DFT results

[HISS] (11-20) trigonal Al3Cu2 surface (#164), thickness t = 8.2 Å: calculated electronic band gap = 0.00 eV
[DFT-PBEsol] (110) tetragonal AlRh2Sc3 surface (#123), thickness t = 4.6 Å: calculated electronic band gap = 0.00 eV